Q: What does HSE06 give for a substitutional Nb atom (Nb<sub>Si</sub>) in silicon-I (charge 0, spin 1/2, about D2d symmetry, nucleus: Si with 4 Si at 2.35 to 2.36 Å, 3.84 Å from the atom with the most spin, mean of 4 alike) (remark: the isotropic part lacks core polarization)?
A: The eigenvalue of A(²⁹Si) closest to zero is -1.20 MHz, the ²⁹Si A-tensor principal component of second-largest magnitude is -1.64 MHz and the ²⁹Si principal hyperfine coupling constant of largest magnitude is -1.65 MHz.